DFT results

Formula; Case; Functional; Remark; Distance from the Ca atom to its nearest neighbour, O (charge +3) [Å]; Displacement of the Ca atom from the lattice site (charge +3) [Å]
LiNbO3-type LiTaO3; calcium incorporated on the tantalum sublattice; r2SCAN meta-GGA; this charge state isn't settled; 2.15; 0.22